When Dy5Ir4Si10 in P4/mbm is calculated with DFT (r2SCAN), the ΔHf is -0.96 eV/atom. We ran DFT (r2SCAN) on VFe2Ni9 in P4/mmm and found that its ΔHf is -0.14 eV/atom.